Computed values

Within r²SCAN, LuLaTeO₆ (P2₁2₁2₁, orthorhombic) is found to have a modulus of rigidity of 52 GPa and a tensile modulus of 135 GPa. Within r2SCAN+rVV10, FeSn2(CN)6 (P-3) is found to have a volume per atom of 15 Å³ per atom.